{"compound": "ordered HfS1.5Te0.5", "space_group": "C2/m, No. 12", "system": "freestanding sheet, 1 layer", "method": "r2SCAN+D3(BJ)", "ionization potential [eV]": 5.23}
{"compound": "FrCdI3 (0 0 1) surface", "space_group": "C2/m, No. 12", "system": "18.2 Å film", "method": "r2SCAN", "ionization potential [eV]": 6.10}
{"compound": "ordered In0.5Ga0.5N (0 1 0) surface", "space_group": "Pmc21, No. 26", "system": "11.6 Å film", "method": "r2SCAN+SOC", "ionization potential [eV]": 4.95}
{"compound": "TlPtAsO6 (11-20) surface", "space_group": "P312, No. 149", "system": "7.6 Å film", "method": "LDA", "ionization potential [eV]": 6.92}